First-principles data

formula  space group  case  method  remark  result
Mg2CdO3  P-3m1  holes  r2SCAN + spin-orbit coupling  -  maximum S²σ/τ at 300 K 62 ×10¹⁰ W/(m K² s); maximum S²σ/τ at 600 K 96 ×10¹⁰ W/(m K² s); maximum S²σ/τ at 900 K 110 ×10¹⁰ W/(m K² s)
rhombohedral Zn$_4$SeS$_3$  R3m  valence-band holes  r2SCAN + spin-orbit coupling  -  maximum S²σ/τ at 300 K for abs(S) ≥ 100 μV/K 3.4 ×10¹⁰ W/(m K² s); maximum S²σ/τ at 600 K for abs(S) ≥ 100 μV/K 9.9 ×10¹⁰ W/(m K² s)
monoclinic Cu$_3$AsSe$_3$S  Cm  valence-band holes  r2SCAN + spin-orbit coupling  The undoped crystal's own electrons and holes change the coefficient by 10 μV/K or more up to 10²¹ per cm³ at 300 K, up to 10²¹ at 600 K and up to 10²¹ at 900 K, and the second set's often at heavier doping and lower temperature too. Those values hang on the overlap, and on giving electrons and holes the same relaxation time. r2SCAN can close a real gap. HSE06 gives these bands no gap  maximum S²σ/τ at 300 K 5.2 ×10¹⁰ W/(m K² s); maximum S²σ/τ at 600 K 19 ×10¹⁰ W/(m K² s); maximum S²σ/τ at 900 K 31 ×10¹⁰ W/(m K² s)
monoclinic gallium aluminum arsenide GaAl$_2$As$_3$  Cc  electron carriers  HSE06 + spin-orbit coupling  -  maximum S²σ/τ at 300 K for abs(S) ≥ 100 μV/K 9.6 ×10¹⁰ W/(m K² s); maximum S²σ/τ at 600 K for abs(S) ≥ 100 μV/K 32 ×10¹⁰ W/(m K² s)
beta-dicalcium silicate  -  electron carriers  r2SCAN + spin-orbit coupling  -  maximum S²σ/τ at 300 K 2.9 ×10¹⁰ W/(m K² s); maximum S²σ/τ at 600 K 7.4 ×10¹⁰ W/(m K² s); maximum S²σ/τ at 900 K 12 ×10¹⁰ W/(m K² s)
monoclinic barium lanthanum tantalum oxide Ba$_2$LaTaO$_6$  C2/m  electron carriers  HSE06 + spin-orbit coupling  -  maximum S²σ/τ at 300 K for abs(S) ≥ 100 μV/K 13 ×10¹⁰ W/(m K² s)
tetragonal copper zinc gallium telluride CuZn$_2$GaTe$_4$  I-42m  valence-band holes  r2SCAN + spin-orbit coupling  The undoped crystal's own electrons and holes change the coefficient by 10 μV/K or more up to 10¹⁸ per cm³ at 900 K, and the second set's often at heavier doping and lower temperature too. Those values hang on the gap, and on giving electrons and holes the same relaxation time. r2SCAN usually makes a gap too narrow. HSE06 gives these bands a gap of 1.54 eV  maximum S²σ/τ at 300 K 5.3 ×10¹⁰ W/(m K² s); maximum S²σ/τ at 600 K 16 ×10¹⁰ W/(m K² s); maximum S²σ/τ at 900 K 33 ×10¹⁰ W/(m K² s)
monoclinic Mg$_7$Si$_8$O$_{22}$(O$_2$)  C2/m  valence-band holes  r2SCAN + spin-orbit coupling  The holes are so heavy that they may hop rather than move in bands, which the calculation assumes  maximum S²σ/τ at 300 K 0.11 ×10¹⁰ W/(m K² s); maximum S²σ/τ at 600 K 0.054 ×10¹⁰ W/(m K² s); maximum S²σ/τ at 900 K 0.037 ×10¹⁰ W/(m K² s)
K3PdH5  P4/mbm  electrons  HSE06 + spin-orbit coupling  -  maximum S²σ/τ at 300 K for abs(S) ≥ 100 μV/K 12 ×10¹⁰ W/(m K² s)
triclinic lithium tantalate  P-1  valence-band holes  HSE06 + spin-orbit coupling  -  maximum S²σ/τ at 300 K 23 ×10¹⁰ W/(m K² s); maximum S²σ/τ at 600 K 39 ×10¹⁰ W/(m K² s); maximum S²σ/τ at 900 K 45 ×10¹⁰ W/(m K² s)
tetragonal Ga$_4$Sb$_3$As  I-42m  electron carriers  HSE06 + spin-orbit coupling  -  maximum S²σ/τ at 300 K for abs(S) ≥ 100 μV/K 4.2 ×10¹⁰ W/(m K² s); maximum S²σ/τ at 600 K for abs(S) ≥ 100 μV/K 17 ×10¹⁰ W/(m K² s); maximum S²σ/τ at 900 K for abs(S) ≥ 100 μV/K 52 ×10¹⁰ W/(m K² s)
cubic TiS2  Fd-3m  holes  r2SCAN + spin-orbit coupling  The undoped crystal's own electrons and holes change the coefficient by 10 μV/K or more up to 10¹⁹ per cm³ at 300 K, up to 10²⁰ at 600 K and up to 10²⁰ at 900 K, and the second set's often at heavier doping and lower temperature too. Those values, of which some even have their sign reversed, hang on the gap, and on giving electrons and holes the same relaxation time. r2SCAN usually makes a gap too narrow. HSE06 gives these bands a gap of 0.23 eV  maximum S²σ/τ at 300 K for abs(S) ≥ 100 μV/K 4.7 ×10¹⁰ W/(m K² s)